Task: estimate the r2SCAN+rVV10 result for the reaction C5H15N2Si* → CH3* + C4H12N2Si* at a full inhibitor layer of tris(dimethylamino)(methyl)silane (bound by SiMe(NMe2)3 → SiC5H15N2* + C2H6N*; 1.3 per nm²) on bare W(110) (1.48 nm² cell) (remark: this method missed its lab check on layers' densities and losses; the products may lie far above their lowest places).
Answer: reaction energy (to the adsorbed products) 1.14 eV

Task: estimate the optB88-vdW//r2SCAN+rVV10 result for the reaction C12H28NSi* + H2 → SiMe2(nOct)(NMe2) + H* at a full inhibitor layer of (dimethylamino)dimethyl(octyl)silane (bound by SiMe2(nOct)(NMe2) → SiC12H28N* + ½ H2; 1.1 per nm²) on bare TiN(100) surface (1.78 nm² of surface per supercell) (remark: r2SCAN+rVV10 missed its lab check on layers' densities and losses; the reference surface relaxed to a lower form).
Answer: reaction energy (from the separated reactants to the adsorbed products) -0.47 eV, reaction energy (from the separated reactants to the separated products) 1.89 eV and desorption energy of the gaseous product 2.36 eV